First-principles data

1. H-terminated Si(001)-(2×1), reaction Si2H6(g) + H* → Si2H5* + H2(g) (exchange with a surface group; the molecule's Si atom gives one of its own H atoms to the leaving group, and takes the surface's) at a surface Ge atom next to Si, surface supercell of 2.36 nm²: HSE06-D3(BJ)//r2SCAN+rVV10 (remark: not checked against measurements) activation barrier from the adsorbed state 2.26 eV, transition state energy with respect to the isolated reactants 1.72 eV, Ea,rev (from adsorbed products) 2.41 eV, overall energy barrier including desorption (largest rise from any state to a later one) 2.26 eV
2. self-trapped holes (peroxide, charge state +2) in amorphous In-Ga-O (In:Ga = 1:5), in a few-Å radius around an O site at the VB edge, original nearest neighbors Ga 1.84 Å, Ga 1.89 Å, Ga 1.95 Å: DD-PBE0 (remark: a learned potential made the glass; not checked against measurements, and a related check on crystals missed; a single hole may be bound too weakly; one site in one model) effective U of the defect -0.89 eV